First-principles data

the dissociation of gaseous SiCl3(NH2) into SiCl3 and NH2 was studied in CCSD(T)//ωB97X-D3(BJ) (remark: not checked against measurements), where its ΔE_diss(0 K) equals 4.71 eV.